CaCrF6 [R-3], Zn_Ca center, 1 in every 4 substituted; HSE06 (remark: doubtful: it includes the strain energy of another functional's geometry); substitution energy 5.40 eV
Mg6Sn5Bi [C2/m], Sb_Sn center (site 3 of 3), 1 in every 10 substituted; optB86b-vdW (remark: doubtful: it includes the strain energy of another functional's geometry); substitution energy 0.04 eV
RuSn2 [I4/mcm], Ca substituting for Sn, 1 in 16; WC (remark: doubtful: it includes the strain energy of another functional's geometry); substitution energy -0.49 eV
RbInBiH [R3m], Ge_Bi center, 1 in every 8 substituted; vdW-DF2 (remark: doubtful: it includes the strain energy of another functional's geometry); substitution energy 0.73 eV
YScCu2Ga2 [P-3m1], Ta substituting for Sc, 1 in 6; r2SCAN+SOC (remark: doubtful: it includes the strain energy of another functional's geometry); substitution energy 1.48 eV
MgVO3 [Cmcm], N_O center (2-fold site), 1 in every 24 substituted; LDA (remark: doubtful: it includes the strain energy of another functional's geometry); substitution energy 3.03 eV
InGa2Al3As6 [R3], P_As center (site 2 of 4), 1 in every 24 substituted; HSE06 (remark: doubtful: it includes the strain energy of another functional's geometry); substitution energy -0.09 eV
Bi4Sb2Se4Te5 [P1], Pb substituting for Sb (next to 4 Se and 2 Te), 1 in 4; r2SCAN+rVV10; substitution energy -0.45 eV
Y2C3N6 [C2/m], Ga substituting for C (site 1 of 2), 1 in 9; SevenNet-l3i5 (machine-learned potential); substitution energy 2.91 eV
Pd3As [P1], Si_As center, 1 in every 8 substituted; GGA-PBEsol; substitution energy -1.05 eV
Al5NAs3Sb [P1], Si_Sb center, 1 in every 4 substituted; GGA-PBEsol (remark: doubtful); substitution energy 0.53 eV
InSbF6 [C2/m], Pb_In center, 1 in every 4 substituted; LDA (remark: doubtful: it includes the strain energy of another functional's geometry); substitution energy 2.33 eV